| Crystal | Symmetry | Case | Theory | Remark | Result |
|---|---|---|---|---|---|
| Y-doped wurtzite Zn<sub>0.67</sub>Mg<sub>0.33</sub>O with Y on 8.33% of cation sites and charge-compensating vacancies on 4.17% of cation sites | - | fully relaxed, single Zn<sub>26</sub>Mg<sub>16</sub>Y<sub>4</sub>O<sub>48</sub> SQS | DFT (PBEsol) | not checked against measurements | thickness coupling coefficient kt² 12.9 % |
| CH<sub>3</sub>OH* → CH<sub>3</sub>O* + H* on Rh(111) | - | - | harmonic transition-state theory on RPBE//rev-vdW-DF2 | - | lg(k<sub>fwd</sub>/s⁻¹) at 200 °C 4.8; lg(k<sub>fwd</sub>/s⁻¹) at 300 °C 6.1; lg(k<sub>fwd</sub>/s⁻¹) at 400 °C 7.1; common logarithm of the rate constant of the back reaction in s⁻¹ per site, at 300 °C and unit coverages 6.2; reactive sticking coefficient at 300 °C (log10) -10.1 |
| α-trisilicon tetranitride | - | Br substitutional on N (Br<sub>N</sub>), Wyckoff position 6c, coordinated by 3 Si at an average distance of 1.73 Å | DD-RSH-CAM | a further charge may be stable; the carriers may be the host's own; a charge may not be stable | minimum stable charge state -4 e |
| amorphous In-Ga-Zn-O (In:Ga:Zn = 1:1:2) | - | Ga atom (neighbours O at 1.93, 1.95, 1.98, 1.98 and 1.99 Å; nearest metal Zn at 2.81 Å), quenched, defect-free, sample ID 6 | r2SCAN ΔSCF | not checked against measurements; a learned potential made the glass | Ga 2p XPS binding energy shift vs. the mean over Ga atoms in the defect-free film 0.07 eV |
| free-standing α-Al<sub>2</sub>O<sub>3</sub>(11-20) slab (corundum, R-3c) with 10 cation layers | - | clean slab, indexed to a 4.8 × 4.8 × 13.0 Å bulk cell | one-shot HSE06 on r2SCAN+rVV10 orbitals and geometries | not checked against measurements; the k-mesh can miss a band edge | mean electron affinity χ of the two faces, referenced to the bulk conduction band minimum 1.47 eV |
| dried amorphous SiO2, with strained, exposed Si and 1.4 free OH per nm² | - | F atom (bonded to Si of the surface; F-surface Si 1.58 Å) of reacted NF3 (split into FNO (with O from the slab, with no bond to the surface) and 2 × F (on Si)), coverage 0.69 per nm² | r2SCAN on r2SCAN+rVV10 geometries | one small patch, and a learned potential made the glass; the surface is metastable, as it has a lower form; other products may be lower | ground-state Bader charge of F -0.84 e; q<sub>Bader</sub>(F) with the core hole (hole charge included) -0.02 e; Bader electrons gained by the adsorbate upon core-hole creation (overestimates the charge transfer) 0.18 |
| isolated Fe⁰–Pt⁰ atom pair | - | interaction energy as a fraction of the bare internuclear repulsion, lowest state identified | scalar-relativistic r2SCAN | not checked against measurements; lacks spin-orbit coupling, which matters here | screening function at r = 1.6 Å 0.000234; screening function at r = 1.8 Å -8.24e-05; screening function at r = 2 Å -0.000224 |
| the aqueous cleavage of the Ge-Ge bond of Ge(GeH3)(SiH3)(OH)-GeH3 (a cluster model of SiGe) by water | - | 3 further explicit waters, in pure water, direct path with no adduct | ωB97M-V/SMD//B3LYP-D4 | this method missed its lab check; ωB97M-V's barriers for Ge and SiGe are far above those from measured etch rates | Gibbs free energy barrier at 25 °C (largest rise from the reactants or any preceding minimum) 144.9 kJ/mol; log10(k<sub>Eyring</sub>/s⁻¹) per bond at 25 °C in pure water -12.6 |
| the aqueous oxidation of the Ge-Si bond of GeH2(SiH3)-SiH3 (a cluster model of SiGe) by H2O2 with NH3 | - | 3 further explicit waters, etchant at 1 mol/L, its parts already together, multistep oxidation | ωB97M-V/SMD//B3LYP-D4 | this method missed its lab check; the vibrations don't confirm a saddle; ωB97M-V's barriers for Ge and SiGe are far above those from measured etch rates | Gibbs free energy barrier at 25 °C (largest rise from the reactants or any preceding minimum) 78.0 kJ/mol; log10 of the per-bond transition state theory rate in s⁻¹ at 25 °C with 1 M preformed etchant complex -0.9 |
| B in place of one Si atom 0.4 Å below the Sc-terminated ScSi(010) surface | - | axes c < a < b | r2SCAN+rVV10 on rescaled rev-vdW-DF2 geometries | the same calculation in rev-vdW-DF2 missed its lab check on pure metals; run without spin, though it may be magnetic; reference state: run without spin, though it may be magnetic | impurity segregation energy, E(this site) − E(same site type 5.4 Å deep) -0.06 eV |
| a-MoO<sub>3</sub> (4.1 OH/nm², model of Mo native oxide) vs. a-SiO<sub>2</sub> (4.1 OH/nm²) | - | initial uptake of tricarbonyl(trimethylenemethane)ruthenium after the inhibitor acetic acid (100 Pa; a layer with a one-molecule gap in each cell wherever it stays), under 10 Pa of precursor | transition-state theory on r2SCAN+rVV10 (no better than guessing on published processes) | this method missed its lab check on sticking probabilities; first steps on ideal surfaces, not a film's selectivity; one patch of a glass that a learned potential made; the reference surface relaxed to a lower form; the slab has a lower form; this approach missed its lab check on selectivity; uptake on oxidised Mo is rough | decimal log of the ratio of uptake rates on oxidized Mo and on SiO<sub>2</sub> at 150 °C 4.0 |
| bare Cu(100) surface | - | MoOCl4 adsorbed, in-plane cell area 1.01 nm² | r2SCAN+rVV10 | a structure isn't fully relaxed | shortest distance from the molecule's Cl to the surface's Cu 2.29 Å; maximum adsorption-induced Mo–Cl bond stretching in the molecule 6 %; q<sub>Bader</sub> of the adsorbed molecule -1.01 e |
| thermal ALD of TaN on N-terminated ε-TaN(10-11) from TaF5, then NH3, then H2 | - | doses: 10 Pa for 2 s then 100 Pa for 10 s then 100 Pa for 10 s, with 5 s purges | a mean-field microkinetic model on RPBE//rev-vdW-DF2 (worse than guessing on published processes) | this model missed its lab check; the model lacks some of a nitride's states, so a lack of growth may be false; self-limited growth, off the film's composition | net N growth per cycle at 300 °C 0.37 atoms/nm²; net Ta growth per cycle at 300 °C 0.25 atoms/nm² |
| a-HfO<sub>2</sub> with a surface OH coverage of 6.7 per nm² | - | reaction Ru(tmm)(CO)3 → Ru(tmm)(CO)2* + CO (Ru(tmm)(CO)3 = tricarbonyl(trimethylenemethane)ruthenium) at a full inhibitor layer of (dimethylamino)trimethylsilane (bound by SiMe3(NMe2) + H* → SiC3H9* + C2H7N; 2.5 per nm²), less one molecule per cell,, in-plane cell area 1.19 nm² | rev-vdW-DF2//r2SCAN+rVV10 | not checked against measurements; one patch of a glass that a learned potential made | adsorbed-product state energy with respect to the isolated reactants 0.77 eV; ΔE, separated reactants → separated products 1.00 eV |
| (100)-oriented Si<sub>0.5</sub>Ge<sub>0.5</sub> in the 2×1 dimer reconstruction with one chemisorbed H at every dimer atom | - | Zr atom (bonded to 4 Cl and H) of intact adsorbed ZrCl4, areal coverage of 0.82 per square nanometer | r2SCAN ΔSCF on r2SCAN+rVV10 geometries | its lab check passed, but had no case like this; one random arrangement of the alloy; its calibration, in a metal, may not carry over; less sure, as electrons probably drifted into a level that the hole pulls down; less sure for a transition metal in a compound | binding energy E<sub>b</sub> of the zirconium 3d5/2 level with respect to the vacuum level of the surface without adsorbates (calibrated to one measured line) 187.34 eV |
| gas-phase dissociative ionization e⁻ + Me-amd → CH3NCCH3⁺ + NMe + 2 e⁻ | - | parent molecule: the neutral radical of the N,N'-dimethylacetamidinato ligand | B2GP-PLYP-D3(BJ)//ωB97X-D3(BJ) | not checked against measurements | thermodynamic threshold energy at 0 K 8.77 eV |
| a shorted capacitor of polar (Pca21) Hf0.5Zr0.5O2 (001) between Ir(111) electrodes | - | 8 cation planes thick, ordered alloy, fcc Ir strained to fit the film, abrupt single-domain model, polarization counted from cubic fluorite, planes counted from the interface that the polarization points away from | r2SCAN+rVV10 | not checked against measurements; the electrode is strained by up to 6.7% | layer-resolved density of states at E<sub>F</sub> for cation layer 7 0.0045 per eV per cation; layer-resolved density of states at E<sub>F</sub> for cation layer 8 0.064 per eV per cation |
| gas-phase dissociative ionization e⁻ + Zn(tBu) → Zn + tBu⁺ + 2 e⁻ | - | - | PBE0-D3(BJ)//ωB97X-D3(BJ) | not checked against measurements | thermodynamic threshold energy at 0 K 6.97 eV |
| a (110) superlattice of rock-salt MgO and BeO | - | 1 and 1 cation planes in turn, stress-free, space group P21, pseudocubic axes a ≤ b | PBEsol on r2SCAN+rVV10 geometries | this method missed its lab check; the rock-salt cell is probably only metastable | electronic contribution to the permittivity along a 3.07; ε<sub>∞</sub> (E ∥ b) 3.01; ε<sub>∞</sub> along c 3.10 |
| non-crystalline In-Ga oxide of metal composition In:Ga = 1:1 | - | Ga atom (bonded to 4 O; 3.34 Å from the defect) at interstitial H (charge -1; as a hydroxyl; nearest metals Ga at 2.6 Å, In at 2.6 Å, In at 2.6 Å, In at 2.7 Å and In at 3.2 Å) | DFT (r2SCAN) | not checked against measurements; a learned potential made the glass; it may ionize in a larger cell; metals trap two of the electrons, and in HSE06 such forms are almost never as stable as charge +1; without the cell's charged background, about 0.2 eV higher per unit of positive charge; with the core hole its sign may differ | initial-state Ga 1s binding energy relative to the average for gallium in the defect-free film -0.13 eV; Ga 1s BE shift (initial state only, same atom, defective minus pristine) -0.04 eV |
| an isolated pair of neutral Pd and La atoms | - | lowest electronic state found, head-on collision, by centre-of-mass energy | scalar-relativistic ωB97M-V | not checked against measurements | closest-approach distance at 1000 eV 0.722 Å; closest-approach distance at 3000 eV 0.524 Å |
| bare W(110) surface | - | reaction MoCp2H2 → MoH(C5H5)2* + H* (MoCp2H2 = bis(cyclopentadienyl)dihydridomolybdenum) at a full inhibitor layer of bis(dimethylamino)dimethylsilane (bound by SiMe2(NMe2)2 → SiC4H12N* + C2H6N*; 1.3 per nm²), less one molecule per cell,, in-plane cell area 1.48 nm², pressure of the gas 10 Pa | transition-state theory on rev-vdW-DF2//r2SCAN+rVV10 | not checked against measurements; assumes that the H is carried off; with estimated vibrations | log10 of the net rate per site in s⁻¹ at 150 °C, ignoring competing reactions 4.2; log10 of the net rate per site in s⁻¹ at 250 °C, ignoring competing reactions 4.2; log10 of the net rate per site in s⁻¹ at 350 °C, ignoring competing reactions 4.1 |
| gaseous PHF2 | - | name: difluorophosphine | PBE0-D3(BJ)//ωB97X-D3(BJ) | not checked against measurements; the ion is at best metastable | adiabatic electron affinity (AEA) 0.15 eV; anion VDE 2.72 eV |
| Pca2₁ Hf<sub>0.5</sub>Zr<sub>0.5</sub>O<sub>2</sub> with La on 3.12% and Ta on 3.12% of the cation sites | - | cell and ions relaxed to zero stress, single Hf<sub>15</sub>Zr<sub>15</sub>LaTaO<sub>64</sub> SQS cell, single-domain state, 1 along the long axis, 3 along P measured from the fluorite phase | DFT (LDA) | not checked against measurements | piezoelectric strain constant d<sub>33</sub> -3.4 pm/V; piezoelectric strain constant d<sub>31</sub> -1.6 pm/V; piezoelectric strain constant d<sub>32</sub> -2.0 pm/V; piezoelectric strain constant d<sub>15</sub> -1.9 pm/V; piezoelectric strain constant d<sub>24</sub> 8.7 pm/V; substrate-clamped piezoelectric response d33,f along c -4.71 pm/V |
| surface site with coordination number 5 on α-AlF<sub>3</sub>(01-12) | - | reaction Al(CH3)2* + F* + CH4(g) → Al(CH3)3* + HF(g) at a top Al atom (originally bonded to 5 F), 1.92 nm² slab cell | HSE06-D3(BJ)//r2SCAN+rVV10 | not checked against measurements; a state may be metastable; includes a rearrangement of the surface | reaction energy ΔE for taking up the ligand 2.80 eV |
| near-interfacial V_O defect containing 2 added H atoms, a-Al<sub>2</sub>O<sub>3</sub> on a-InGaZnO<sub>4</sub> | - | a-InGaZnO<sub>4</sub> side of interface 2, d = 0.7 Å | hybrid DFT (HSE06) | one site in one model; one charge is only metastable; this method missed its lab check | defect level (+2/+1) above E<sub>V</sub> of a-InGaZnO<sub>4</sub> 5.35 eV |
| clean Si(001)-(2×1) surface with Ge as the topmost atomic layer | - | reaction Te (adatom) + Ge (top layer) → Te (top layer) + Ge (adatom) (an adatom's exchange into the top layer), in-plane supercell area 2.36 nm² | r2SCAN+rVV10 | not checked against measurements | activation barrier 1.12 eV; reverse activation energy 1.39 eV; overall barrier height, largest energy difference between any state and a later, higher one 1.12 eV |
| amorphous InGaZnO<sub>4</sub> | - | O atom (bonded to 1 In, 1 Ga and 1 Zn; to 1 In, 1 Ga and 2 Zn without the defect; 3.62 Å from the defect) at interstitial H (charge -1; as a hydroxyl; nearest metals Zn at 2.4 Å, Ga at 2.5 Å, Ga at 2.5 Å, In at 2.7 Å and Zn at 3.2 Å) | LAK on r2SCAN geometries | such values missed their lab check; a learned potential made the glass; metals trap two of the electrons, and in HSE06 such forms are almost never as stable as charge +1; includes a lasting rearrangement of the glass | ¹⁷O QCC (C_Q) -2.88 MHz |
| Hf<sub>0.5</sub>Zr<sub>0.5</sub>O<sub>2</sub> in the polar orthorhombic Pca2_1 structure with Y replacing 6.25% and Ti replacing 3.12% of the cations, charge-balanced by vacancies on 1.56% of the O sites | - | fully relaxed, single Zr<sub>15</sub>Hf<sub>14</sub>Y<sub>2</sub>TiO<sub>63</sub> SQS | DFT (LDA) | not checked against measurements | tr(ε<sub>∞</sub>)/3 5.30 |
| isolated Na⁰–Au⁰ atom pair | - | minimum-energy electronic state among those found | scalar-relativistic r2SCAN | - | highest occupied one-electron energy level at an internuclear separation of 1.2 Å -3.23 eV; highest occupied one-electron energy level at an internuclear separation of 1.3 Å -3.42 eV; highest occupied one-electron energy level at an internuclear separation of 1.4 Å -3.73 eV; highest occupied one-electron energy level at an internuclear separation of 1.5 Å -4.10 eV; highest occupied one-electron energy level at an internuclear separation of 1.6 Å -4.46 eV; highest occupied one-electron energy level at an internuclear separation of 1.8 Å -4.96 eV |
| amorphous In-Ga-Zn-O (In:Ga:Zn = 1:3:2) | - | Zn atom (bonded to 4 O; 2.61 Å from the defect) at interstitial H (charge -1; as a hydroxyl; nearest metals Ga at 2.4 Å, Zn at 2.6 Å, In at 3.0 Å, Ga at 3.1 Å and Zn at 3.3 Å) | DFT (r2SCAN) | such values missed their lab check; a learned potential made the glass; metals trap two of the electrons, and in HSE06 such forms are almost never as stable as charge +1; includes a lasting rearrangement of the glass | ⁶⁷Zn NQCC (C_Q) 14.6 MHz; η<sub>Q</sub> 0.45 |
| hexagonal carborundum | P6<sub>3</sub>mc | substitutional P on the Si site at the C core of the basal 90° Shockley partial dislocation, 4H polytype, Burgers vector 1/3⟨1-100⟩, line along ⟨11-20⟩, glide plane (0001), core structure: glide set, with the double-period reconstruction, one defect per 12.3 Å of line | HSE06 on r2SCAN geometries | the same calculation in r2SCAN missed its lab check in Si | binding energy to the dislocation (positive = attractive) at a Fermi level 0.49 eV above the VBM 0.36 eV; binding energy to the dislocation (positive = attractive) at a Fermi level 2.91 eV above the VBM 0.93 eV |